formula; symmetry; case; theory; result
hexagonal YAl3C3; P6_3/mmc, no. 194; Al-site In (3-fold site), 1-in-18 replacement; HSEsol; "theoretical widest gap in the density of states around EF 0.621 eV; theoretical occupied-unoccupied gap 0.621 eV"
Pt2NiCu5; Pmmm; -; PBEsol; DOS within ~0.4 eV of EF 0.929 states/eV per atom